cubic diamond (carbon), O-O pair (O<sub>C</sub>–O<sub>C</sub>), charge -2, atom: O with 2 C at 1.36 to 1.37 Å, part of the defect
functional: r²SCAN ΔSCF
remark: such values missed their lab check
O 1s core-level binding energy shift relative to interstitial O in charge state 0: -2.06 eV
initial-state term of ΔE<sub>B</sub>(O 1s) (reference: interstitial O, defect charge 0): -1.56 eV
final-state component of the O 1s CLS (vs. O_i with q = 0): -0.50 eV

low-density amorphous InGaZnO<sub>4</sub> (4.75 g/cm³), O atom (neighbours Zn at 1.90 Å (which has 4 O), In at 2.07 Å (4 O), In at 2.15 Å (5 O); 2.91 Å from the defect) at an O vacancy holding two H (charge 0; as two H on metals; the missing O was bonded to 2 In and 1 Ga; nearest metals Ga at 1.9 Å, In at 2.3 Å, In at 2.3 Å, In at 3.5 Å and Zn at 4.0 Å)
functional: LAK ΔSCF on r²SCAN geometries
remark: not checked against measurements; a learned potential made the glass
O 1s BE shift vs. mean O BE of the defect-free film: -0.26 eV

amorphous indium gallium zinc oxide with an atomic ratio of In:Ga:Zn = 3:1:2, O atom (neighbours In at 2.08 Å (which has 4 O), In at 2.17 Å (5 O), In at 2.33 Å (6 O), In at 2.35 Å (5 O); 2.71 Å from the defect) at an O vacancy holding one H (charge +1; as H on metal; the missing O was bonded to 3 In and 1 Ga; nearest metals In at 2.0 Å, In at 2.2 Å, In at 2.3 Å, Ga at 2.8 Å and Zn at 3.2 Å)
functional: r²SCAN ΔSCF
remark: not checked against measurements; a learned potential made the glass; without the cell's charged background, about 0.2 eV higher per unit of positive charge
O 1s BE shift vs. mean O BE of the defect-free film: -0.04 eV

amorphous indium gallium zinc oxide with an atomic ratio of In:Ga:Zn = 1:1:4, O atom (neighbours Ga at 1.89 Å (which has 4 O), Zn at 2.03 Å (4 O), Ga at 2.15 Å (5 O), In at 2.17 Å (5 O)), defect-free, quenched sample 3
functional: HSE06 ΔSCF on r²SCAN geometries
remark: not checked against measurements; a learned potential made the glass
O 1s BE shift vs. mean O BE of the defect-free film: 0.21 eV

amorphous In-Ga-Zn oxide (In:Ga:Zn = 2:3:1), O atom (of those within 4 Å) whose 1s level changes most at an O vacancy (charge +2)
functional: LAK ΔSCF on r²SCAN geometries
remark: not checked against measurements; a learned potential made the glass; without the cell's charged background, about 0.2 eV higher per unit of positive charge; some sites include a lasting rearrangement of the glass
average O 1s chemical shift from the mean oxygen binding energy in the defect-free film (7 sites): 0.21 eV
XPS binding-energy shift of O 1s from the oxygen average in the defect-free film (lowest value among 7 sites): -0.39 eV
O 1s core-level binding energy shift relative to the O average in the defect-free film (maximum over 7 sites): 0.81 eV

unpassivated silicon (100) in the p(2×2) tilted-dimer structure, O atom (bonded to H and C, and to Si of the surface) of intact adsorbed iPrOH, coverage 0.85 per nm²
functional: PBEsol ΔSCF on r²SCAN+rVV10 geometries
remark: not checked against measurements
core-level O 1s binding-energy shift (relative to O bonded to H and C in gaseous iPrOH): 1.08 eV

p(2×1)-O/Mo(110) (0.5 ML, threefold hollow), O atom (in CO; bonded to C) of reacted tricarbonyl(1,3-cyclohexadiene)ruthenium (split into C8H8O2Ru (on Mo and O) and CO (on Mo)), coverage 0.89 per nm²
functional: PBEsol ΔSCF on r²SCAN+rVV10 geometries
remark: not checked against measurements; other products may be lower
core-level O 1s binding-energy shift (relative to O bonded to C in gaseous Ru(chd)(CO)3, after adding the adsorbate-free surface's work function): -2.69 eV

HfO2 on GaAs(110), O atom (bonded to 2 Hf at 1.93 to 1.94 Å with an angle of 144°; 2.6 Å into the amorphous HfO2 from the interface) in a stack
functional: r²SCAN ΔSCF on HSE06 geometries
remark: atoms' shifts narrowly missed their lab check; one small model of the interface
O 1s core-electron binding energy shift (ΔCEBE), with the a-HfO<sub>2</sub> interior average set to zero: -0.78 eV

amorphous In-Ga-Zn oxide (In:Ga:Zn = 3:2:1), O atom (neighbours Ga at 1.87 Å (which has 4 O), Ga at 1.92 Å (4 O), Ga at 1.92 Å (4 O); 2.65 Å from the defect) at an O vacancy holding one H (charge +1; as H on metal; the missing O was bonded to 2 In and 2 Ga; nearest metals Ga at 2.1 Å, In at 2.2 Å, In at 2.2 Å, Ga at 2.4 Å and In at 3.5 Å)
functional: HSE06 ΔSCF on r²SCAN geometries
remark: not checked against measurements; a learned potential made the glass; without the cell's charged background, about 0.2 eV higher per unit of positive charge
O 1s BE shift vs. mean O BE of the defect-free film: 1.15 eV

SiO<sub>2</sub>(101) (α-cristobalite, single SiOH: 4.9 nm⁻²), O atom (in C6H21HfN3O4Ta; bonded to Ta and Hf) of the adsorbed product of the step Ta-O-H* + Hf(NMe2)4 → Ta-O-Hf(NMe2)3* + HNMe2 (earlier: TaCl5 binds at O-H and loses Cl as HCl, then H2O replaces the grafted group's Cl with OH, releasing HCl (four times)), coverage 0.61 per nm²
functional: r²SCAN ΔSCF on r²SCAN+rVV10 geometries
remark: not checked against measurements; the product may have lower forms
ΔE<sub>B</sub>(O 1s) relative to O bound to 2 H in H<sub>2</sub>O(g): -3.57 eV
ΔBE_initial(O 1s) vs. O bonded to 2 H in H<sub>2</sub>O(g): 0.13 eV
electronic relaxation part of the oxygen 1s XPS shift, referenced to O attached to 2 H in H<sub>2</sub>O vapour: -3.70 eV

amorphous InZnO_x (In/Zn = 1/2), O atom (of a hydroxyl; neighbours Zn at 1.98 Å (which has 4 O), Zn at 2.10 Å (5 O), Zn at 2.14 Å (5 O); H at 0.986 Å; 0.99 Å from the defect) at interstitial H (charge -1; as a hydroxyl; nearest metals Zn at 2.3 Å, Zn at 2.6 Å, Zn at 2.6 Å, Zn at 2.6 Å and Zn at 2.7 Å)
functional: LAK ΔSCF on r²SCAN geometries
remark: a learned potential made the glass; it may ionize in a larger cell; metals trap two of the electrons, and in HSE06 such forms are almost never as stable as charge +1; without the cell's charged background, about 0.2 eV higher per unit of positive charge
O 1s BE shift vs. mean O BE of the defect-free film: 1.47 eV

amorphous InZnO_x (In/Zn = 1/1), O atom (neighbours In at 2.01 Å (which has 5 O), Zn at 2.08 Å (4 O), In at 2.12 Å (6 O), In at 2.38 Å (6 O)), defect-free, quenched sample 2
functional: HSE06 ΔSCF on r²SCAN geometries
remark: not checked against measurements; a learned potential made the glass
O 1s BE shift vs. mean O BE of the defect-free film: -0.10 eV

amorphous indium gallium zinc oxide with an atomic ratio of In:Ga:Zn = 5:1:6, O atom (of a hydroxyl; neighbours In at 2.15 Å (which has 5 O), In at 2.20 Å (6 O), Zn at 2.27 Å (5 O); H at 0.973 Å; 0.97 Å from the defect) at interstitial H (charge +1; as a hydroxyl; nearest metals Zn at 2.3 Å, In at 2.4 Å, In at 2.5 Å, Zn at 2.6 Å and In at 3.0 Å)
functional: LAK ΔSCF on r²SCAN geometries
remark: a learned potential made the glass; without the cell's charged background, about 0.2 eV higher per unit of positive charge
O 1s BE shift vs. mean O BE of the defect-free film: 1.87 eV

amorphous Al2O3 on amorphous In3GaZn2O8, O atom (bonded to 1 H at 1.02 Å and 2 Al at 1.75 to 1.81 Å; bonded to the added H; 3.6 Å into the amorphous Al2O3 from the interface) at interstitial H (charge +1; 4.1 Å into the amorphous Al2O3 from the interface) in a stack
functional: r²SCAN ΔSCF on HSE06 geometries
remark: atoms' shifts narrowly missed their lab check; one small model of the interface; includes a wider rearrangement of the stack
E<sub>B</sub>(O 1s, with defect) − E<sub>B</sub>(O 1s, same atom without defect): 1.63 eV

amorphous InGaZn<sub>4</sub>O<sub>7</sub> capped with amorphous Al<sub>2</sub>O<sub>3</sub>, O atom (bonded to 2 Al at 1.73 to 1.78 Å and 1 Zn at 2.10 Å; 2.6 Å from the defect's centre; 0.2 Å into the amorphous InGaZn4O7 from the interface) at C on O's site with added H (charge -1; 1.6 Å into the amorphous InGaZn4O7 from the interface) in a stack
functional: PBEsol ΔSCF on HSE06 geometries
remark: atoms' shifts narrowly missed their lab check; one small model of the interface; a lower structure may be missing
O 1s XPS peak shift toward higher binding energy from the average position inside the amorphous InGaZn<sub>4</sub>O<sub>7</sub> before the defect is introduced: -0.26 eV
O 1s ΔBE (initial-state part, ref. mean BE inside a-InGaZn<sub>4</sub>O<sub>7</sub> without the defect): -1.22 eV
O 1s binding energy shift arising from final-state effects, relative to the average line inside the amorphous InGaZn<sub>4</sub>O<sub>7</sub> in the absence of the defect: 0.96 eV

amorphous In-Zn oxide (In:Zn = 1:5), O atom (neighbours Zn at 2.03 Å (which has 4 O), In at 2.15 Å (5 O), In at 2.21 Å (5 O), In at 2.28 Å (6 O); 2.7 Å from the defect) at an O vacancy (charge 0; the missing O was bonded to 1 In and 3 Zn; nearest metals Zn at 1.7 Å, Zn at 1.8 Å, Zn at 2.1 Å, In at 2.2 Å and Zn at 2.9 Å)
functional: r²SCAN ΔSCF
remark: not checked against measurements; a learned potential made the glass; it may ionize in a larger cell
O 1s BE shift vs. mean O BE of the defect-free film: 0.13 eV

monoclinic zirconium dioxide, Ge-vacancy pair (Ge<sub>Zr</sub>–V<sub>O</sub>), charge -2, on the O site with 3 Zr at 2.05 to 2.16 Å, atom: O with 1 Ge at 1.96 Å and 2 Zr at 2.02 to 2.14 Å, 2.0 Å from the defect
functional: PBEsol ΔSCF on r²SCAN geometries
remark: such values missed their lab check
O 1s XPS chemical shift vs. the equivalent site in the defect-free crystal: -0.49 eV
ΔE<sub>B</sub>(O 1s) relative to the perfect-crystal O site average: -0.71 eV

amorphous InGaZnO<sub>4</sub> capped with amorphous Al<sub>2</sub>O<sub>3</sub>, O atom (bonded to 3 Al at 1.78 to 1.82 Å; 2.9 Å from the defect's centre; 1.5 Å into the amorphous Al2O3 from the interface) at an O vacancy with added N (charge 0; spin moment 1 μB; 0.6 Å into the amorphous InGaZnO4 from the interface) in a stack
functional: HSE06 ΔSCF
remark: atoms' shifts narrowly missed their lab check; one small model of the interface; the mean of any spin-split line; the band offset between the layers probably has the wrong sign
O 1s XPS peak shift toward higher binding energy from the average position inside the amorphous InGaZnO<sub>4</sub> before the defect is introduced: 1.16 eV

amorphous Al<sub>2</sub>O<sub>3</sub> capped with amorphous HfO<sub>2</sub>, O atom (bonded to 1 Al at 1.70 Å and 1 Hf at 1.90 Å with an angle of 148°; 5.2 Å from the defect's centre; 0.6 Å into the amorphous Al2O3 from the interface) at interstitial H (charge -1; 0.1 Å into the amorphous HfO2 from the interface) in a stack
functional: PBEsol ΔSCF on HSE06 geometries
remark: atoms' shifts narrowly missed their lab check; one small model of the interface; includes a wider rearrangement of the stack; the band offset between the layers probably has the wrong sign
O 1s XPS peak shift toward higher binding energy from the average position inside the amorphous HfO<sub>2</sub> before the defect is introduced: 0.02 eV
O 1s ΔBE (initial-state part, ref. mean BE inside a-HfO<sub>2</sub> without the defect): -0.49 eV
O 1s binding energy shift arising from final-state effects, relative to the average line inside the amorphous HfO<sub>2</sub> in the absence of the defect: 0.51 eV

amorphous HfO<sub>2</sub> film on a monolayer of MoS<sub>2</sub>, O atom (bonded to 4 Hf at 2.06 to 2.30 Å; 5.9 Å into the amorphous HfO2 from the interface) in a stack
functional: HSE06 ΔSCF on HSE06+D3(BJ) geometries
remark: atoms' shifts narrowly missed their lab check; one small model of the interface
O 1s core-electron binding energy shift (ΔCEBE), with the a-HfO<sub>2</sub> interior average set to zero: 0.31 eV

monoclinic HfO2(001) between TaN(001) electrodes, O atom (bonded to 2 Hf at 2.05 to 2.12 Å and 2 Ta at 2.27 to 2.49 Å; 1.8 Å into the monoclinic HfO2(001) from the electrode's outer plane) in a stack
functional: PBEsol ΔSCF on r²SCAN geometries
remark: atoms' shifts narrowly missed their lab check; one small model of the interface; the stack has a lower, rebuilt form; the shift's zero is unsure by a few tenths of an eV
O 1s CLS vs. mean BE in m-HfO<sub>2</sub>(001) at 3–5.5 Å from the metal: -0.16 eV
O 1s binding energy shift due to initial-state effects, relative to the line averaged over the region of monoclinic HfO<sub>2</sub>(001) lying 3 to 5.5 Å from the metal: 0.20 eV
final-state relaxation contribution to the O 1s XPS chemical shift from the average peak position 3 to 5.5 Å away from the metal in monoclinic HfO<sub>2</sub>(001): -0.36 eV

clean C54-TiSi<sub>2</sub>(001) slab, O atom (bonded to C, and to Si and Ti of the surface) of intact adsorbed acetic acid, coverage 0.64 per nm²
functional: PBEsol ΔSCF on r²SCAN+rVV10 geometries
remark: not checked against measurements; the thin slab distorts; the surface is metastable, as it has a lower form
chemical shift of the oxygen 1s binding energy relative to oxygen bonded to carbon in AcOH vapour, corrected by adding the work function of the adsorbate-free surface: -2.24 eV

am-Ga<sub>2</sub>O<sub>3</sub>, O atom (neighbours Ga at 1.83 Å (which has 4 O), Ga at 1.88 Å (4 O), Ga at 2.01 Å (5 O)), defect-free, quenched sample 4
functional: HSE06 ΔSCF on r²SCAN geometries
remark: not checked against measurements; a learned potential made the glass
O 1s BE shift vs. mean O BE of the defect-free film: 0.38 eV

wurtzite aluminum nitride (P6<sub>3</sub>mc), interstitial O (O<sub>i</sub>), charge 0, atom: O with 1 N at 1.47 Å and 2 Al at 1.73 to 1.83 Å, part of the defect
functional: r²SCAN ΔSCF
remark: such values missed their lab check
O 1s XPS chemical shift vs. O on the N site (q = +1): -1.26 eV
initial-state contribution to the O 1s core-level shift relative to substitutional O on the N site in charge state +1: -1.36 eV
final-state component of the O 1s CLS (vs. O_N with q = +1): 0.10 eV

amorphous InGa<sub>3</sub>Zn<sub>2</sub>O<sub>8</sub> capped with amorphous Al<sub>2</sub>O<sub>3</sub>, O atom (bonded to 2 Al at 1.76 to 1.91 Å and 1 In at 2.11 Å; 0.9 Å into the amorphous Al2O3 from the interface) in a stack
functional: PBEsol ΔSCF on HSE06 geometries
remark: atoms' shifts narrowly missed their lab check; one small model of the interface; includes this model's interface dipole
O 1s core-electron binding energy shift (ΔCEBE), with the a-InGa<sub>3</sub>Zn<sub>2</sub>O<sub>8</sub> interior average set to zero: -0.19 eV
initial-state component of the oxygen 1s chemical shift from the mean peak position inside the amorphous InGa<sub>3</sub>Zn<sub>2</sub>O<sub>8</sub>: -0.75 eV
O 1s final-state shift vs. the mean BE inside the a-InGa<sub>3</sub>Zn<sub>2</sub>O<sub>8</sub> layer: 0.56 eV

HfZrO4 (Pc), vacancy of O, polar orthorhombic phase, Hf and Zr in alternate (001) planes, charge 0, on the O site with 2 Hf at 2.12 to 2.24 Å and 2 Zr at 2.15 to 2.26 Å, atom: O with 2 Hf at 2.10 to 2.17 Å and 2 Zr at 2.17 to 2.33 Å, 2.4 Å from the defect
functional: r²SCAN ΔSCF
remark: such values missed their lab check
O 1s XPS chemical shift vs. the equivalent site in the defect-free crystal: 0.10 eV
ΔE<sub>B</sub>(O 1s) relative to the perfect-crystal O site average: 0.32 eV
O 1s BE shift due to initial-state effects, relative to the same lattice site in the pristine bulk: 0.19 eV
core-hole screening component of the oxygen 1s XPS chemical shift vs. the same crystallographic site in the defect-free crystal: -0.09 eV

amorphous ZrO2 between TiN(001) electrodes with 5.2 more O per nm², O atom (bonded to 2 Ti at 1.92 to 2.09 Å and 1 Zr at 2.03 Å; 2.5 Å from the defect's centre; 1.8 Å into the amorphous ZrO2 from the electrode's outer plane) at interstitial O (1.7 Å into the amorphous ZrO2 from the electrode's outer plane) in a stack
functional: PBEsol ΔSCF on r²SCAN geometries
remark: atoms' shifts narrowly missed their lab check; one small model of the interface; includes a wider rearrangement of the stack; atoms move off their sites
E<sub>B</sub>(O 1s, with defect) − E<sub>B</sub>(O 1s, same atom without defect): -0.48 eV
initial-state O 1s binding energy shift relative to the same atom in the defect-free structure: -0.30 eV
final-state (screening) contribution to the O 1s binding energy shift relative to the same atom in the defect-free structure: -0.18 eV

H-terminated Si<sub>0.5</sub>Ge<sub>0.5</sub>(100)-(2×1) (one H per dimer atom), O atom (in C2H5O; bonded to C, and to Si of the surface) of reacted MeCHO (turned into C2H5O (with H from the slab, on Si)), coverage 0.82 per nm²
functional: HSE06 ΔSCF on r²SCAN+rVV10 geometries
remark: not checked against measurements; one random arrangement of the alloy; other products may be lower
core-level O 1s binding-energy shift (relative to O bonded to C in gaseous MeCHO): -2.31 eV

SiO<sub>2</sub>/Si(001) (model 4), O atom (bonded to 2 Si at 1.63 to 1.64 Å with an angle of 127°; 7.4 Å into the amorphous SiO2 from the interface) in a stack
functional: HSE06 ΔSCF
remark: atoms' shifts narrowly missed their lab check; one small model of the interface
O 1s core-electron binding energy shift (ΔCEBE), with the a-SiO<sub>2</sub> interior average set to zero: 0.07 eV

H-covered Ru(0001) (θ = 1 ML, fcc sites), O atom (bonded to O, and to Ru of the surface) of intact adsorbed O2, coverage 0.99 per nm²
functional: PBEsol ΔSCF on r²SCAN+rVV10 geometries
remark: not checked against measurements; at best metastable, as a reacted form is lower; a bond of the surface opens
O 1s BE shift from O with 2 bonded H neighbors in H<sub>2</sub>O vapor (WF of the adsorbate-free surface added): -4.21 eV

amorphous InGaZnO<sub>4</sub> capped with amorphous SiO<sub>2</sub>, O atom (bonded to 2 Ga at 1.94 to 2.12 Å, 1 Zn at 2.05 Å and 1 In at 2.18 Å; 6.6 Å into the amorphous InGaZnO4 from the interface) in a stack
functional: PBEsol ΔSCF on HSE06 geometries
remark: atoms' shifts narrowly missed their lab check; one small model of the interface
O 1s core-electron binding energy shift (ΔCEBE), with the a-InGaZnO<sub>4</sub> interior average set to zero: 0.30 eV
initial-state component of the oxygen 1s chemical shift from the mean peak position inside the amorphous InGaZnO<sub>4</sub>: 0.32 eV
O 1s final-state shift vs. the mean BE inside the a-InGaZnO<sub>4</sub> layer: -0.02 eV

amorphous Al<sub>2</sub>O<sub>3</sub> sandwiched between two Ru(0001) electrodes, O atom (bonded to 4 Al at 1.91 to 1.98 Å; 4.7 Å into the amorphous Al2O3 from the electrode's outer plane) in a stack
functional: r²SCAN ΔSCF
remark: atoms' shifts narrowly missed their lab check; one small model of the interface; the stack has a lower, rebuilt form; the shift's zero is unsure by a few tenths of an eV
O 1s peak shift toward higher binding energy from the average position in a-Al<sub>2</sub>O<sub>3</sub> at 3 to 5.5 Å from the metal surface: 0.40 eV